Formula	Theory	Remark	Static dielectric constant
amorphous Si81N12O7 at 2.475 g/cm³	r²SCAN	a learned potential made the glass	15.651